At the transition-state theory on rev-vdW-DF2//r2SCAN+rVV10 level, the reaction (O)2BCl* + H2O → (O)2B(OH)* + HCl (co-reactant's ligand exchange; following O-H* + BCl3 → O-BCl2* + HCl and then O-H* + O-BCl2* → (O)2BCl* + HCl; the grafted B is bonded to two O of the surface) on amorphous SiO2 with a surface OH density of 4.1 nm⁻² (1.45 nm² cell) (remark: r2SCAN+rVV10 missed its lab check on barriers; one patch of a glass that a learned potential made) shows a log10 reaction rate (s⁻¹ per free site, from the gas, 1 Torr, 100 °C) of 1.2, a log10 reaction rate (s⁻¹ per free site, from the gas, 1 Torr, 200 °C) of 1.1, a log10 reaction rate (s⁻¹ per free site, from the gas, 1 Torr, 300 °C) of 0.9, a log10 reaction rate (s⁻¹ per free site, from the gas, 1 Torr, 400 °C) of 0.9, a log10 k for the surface reaction of the adsorbed reactant (k in s⁻¹, 100 °C) of 8.5 and a log10 k for the surface reaction of the adsorbed reactant (k in s⁻¹, 200 °C) of 9.3. At the transition-state theory on r2SCAN+rVV10 level, the etch step (*Ge)2GeCl2 + HF(g) → (*Ge)GeCl2F + *GeH (HF breaking the Ge-Ge back bond; once the site has reacted with 1 Cl2) on Ge(100)-(2×1), with one Cl on each dimer atom (1.28 nm² cell) (remark: this method missed its lab check on barriers; includes the strain of a crowded layer) shows a log10 reaction rate (s⁻¹ per free site, from gas, 1 Torr, 25 °C) of -7.1, a log10 reaction rate (s⁻¹ per free site, from gas, 1 Torr, 250 °C) of -2.3, a log10 reaction rate (s⁻¹ per free site, from gas, 1 Torr, 600 °C) of 0.3, a log₁₀ of the surface reaction rate constant k (s⁻¹) from the adsorbed state at 25 °C of -3.2, a log₁₀ of the surface reaction rate constant k (s⁻¹) from the adsorbed state at 250 °C of 4.1 and a log₁₀ of the surface reaction rate constant k (s⁻¹) from the adsorbed state at 600 °C of 8.1.